{"formula": "NdNiAl4", "sg": "Cmcm, no. 63", "xc": "r²SCAN", "crystal density [g/cm³]": 4.85, "decomposition energy (negative if stable) [meV/atom]": 5, "electronic DOS g(EF) [per eV per atom]": 0.33}
{"formula": "SbSiTe3", "sg": "R-3, no. 148", "xc": "r2SCAN+rVV10", "crystal density [g/cm³]": 5.46, "decomposition energy (negative if stable) [meV/atom]": -25, "cohesive energy of the solid [eV atom⁻¹]": 3.16}
{"formula": "SrNi4O8", "sg": "R-3m, no. 166", "xc": "r²SCAN", "magnetic moment [μ_B/atom]": 0.00}
{"formula": "MnSb2S4", "sg": "Pnma", "xc": "r2SCAN+rVV10", "crystal density [g/cm³]": 4.53, "decomposition energy (negative if stable) [meV/atom]": 1, "cohesive energy of the solid [eV atom⁻¹]": 3.59, "lab value": "density = 4.512 g/cm³ (single crystal, 295 K, X-ray density, single-crystal X-ray diffraction)"}
{"formula": "LaNiSb2", "sg": "P4/nmm", "case": "neutral La vacancy", "xc": "r2SCAN+rVV10", "vacancy-induced change in total magnetic moment [μ_B]": 0.00}
{"formula": "V3MoO6", "sg": "R3, no. 146", "xc": "r2SCAN+U", "crystal density [g/cm³]": 5.40, "decomposition energy (negative if stable) [meV/atom]": 13}
{"formula": "NbMnIr", "sg": "Imma, no. 74", "case": "V_Ir^{0} center, under iridium-rich conditions", "xc": "r²SCAN", "formation energy [eV]": 3.28}
{"formula": "K2Cu5Te5 (010) surface", "sg": "Cmcm, no. 63", "case": "slab: large", "xc": "RPBE", "remark": "relaxed again to a volume 9% larger than its try's", "O adsorption energy (RPBE) [eV]": 1.317}